Simulation summary

BeAs2 (space group P21/c)
functional: HSE06+SOC
undoped Seebeck coefficient with scattering by density of states (600 K): 498 μV/K

Hf2FeAl (space group P4/mmm)
functional: r2SCAN+SOC
orbital moments (spins along c, Hf): -0.024 μB
orbital moments (spins along a, Hf): -0.030 μB

orthorhombic La-Pt-Zn compound La6PtZn5 (space group Cmmm, no. 65)
functional: DFT (r2SCAN)
field gradient Vzz (Pt): -6.75 ×10²¹ V/m²
field gradient's asymmetry (Pt): 0.47

BiOsSe (space group P21/c)
functional: DFT (r2SCAN)
field gradient Vzz (Os): -9.64 ×10²¹ V/m²
field gradient's asymmetry (Os): 0.31

orthorhombic Ca-Bi compound CaBi2 (space group Cmcm, no. 63)
functional: r2SCAN+SOC
remark: The undoped crystal's own electrons and holes change the coefficient by 10 μV/K or more up to 10²¹ per cm³ at 300 K, up to 10²¹ at 600 K and up to 10²¹ at 900 K, and the second set's often at heavier doping and lower temperature too. Those values, of which some even have their sign reversed, hang on the overlap, and on giving electrons and holes the same relaxation time. r2SCAN can close a real gap
undoped Seebeck coefficient with scattering by density of states (300 K): 0 μV/K

alpha-bismuth tetratitanate, Nb substituting for Ti (NbTi), Wyckoff site 8f, x = 0.05, y = 0.25, z = 0.64, optimal growth conditions for forming this defect
functional: r2SCAN with HSE06 band edges
formation energy with Fermi level in mid gap: -0.62 eV

rhombohedral yttrium indium oxide Y3InO6 (space group R-3, no. 148), O interstitial (O_i)
functional: r2SCAN with HSE06 band edges
transition level above valence band (+2/+1): 0.09 eV

Cr0.125Zr0.875O2 (space group P21/c, no. 14), random substitutional alloy
functional: hybrid DFT (HSE06)
calculated band gap: 2.9 eV

orthorhombic Ba-Ir-Zn compound BaIrZn3 (space group Imma, no. 74), 193Ir Mössbauer spectroscopy
functional: DFT (r2SCAN)
quadrupole splitting (Ir): 1.00 mm/s
field gradient Vzz (Ir): 5.78 ×10²¹ V/m²
field gradient's asymmetry (Ir): 0.86

tetragonal La-Pt-Zn-Ga compound La2Pt3ZnGa4 (space group P-4m2, no. 115)
functional: DFT (r2SCAN)
universal anisotropy index: 0.78

β-sodium manganese dioxide
functional: r2SCAN+SOC
orbital moments (spins along [0.09 1 0], Mn): -0.018 μB
orbital moments (spins along c, Mn): 0.000 μB

orthorhombic Ta-V-Mn compound Ta6VMn5 (space group Cmmm, no. 65)
functional: DFT (r2SCAN)
mean spins with what they induce (V): 1.31 μB

monoclinic K2HgSiS4 (space group C2, no. 5)
functional: r2SCAN+rVV10
field gradient Vzz (Hg): -57.2 ×10²¹ V/m²
field gradient's asymmetry (Hg): 0.22
quadrupole coupling size (Hg): 536 MHz
highest NQR line (Hg): 270 MHz

monoclinic lithium silver neptunium oxide LiAgNpO5 (space group C2/c, no. 15)
functional: r2SCAN shifted to the HSE06 gap
direct absorption at 589 nm: 12 per μm

trigonal barium gallium tin hydride BaGaSnH (space group P3m1, no. 156), Ga interstitial (Ga_i)
functional: hybrid DFT (HSE06)
remark: further charges may be stable
transition level above valence band (+3/+1): 0.19 eV
transition level below conduction band (+3/+1): 0.63 eV
transition level above valence band (+1/0): 0.82 eV
transition level below conduction band (+1/0): 0.00 eV

Ba3Si2P4 (space group C2/c), electrons
functional: r2SCAN+SOC
remark: The undoped crystal's own electrons and holes change the coefficient by 10 μV/K or more up to 10¹⁸ per cm³ at 900 K, and the second set's often at heavier doping and lower temperature too. Those values hang on the gap, and on giving electrons and holes the same relaxation time. r2SCAN usually makes a gap too narrow. HSE06 gives these bands a gap of 1.24 eV
highest power factor over relaxation time (with a coefficient of at least 100 microvolt per K, 600 K): 23 ×10¹⁰ W/(m K² s)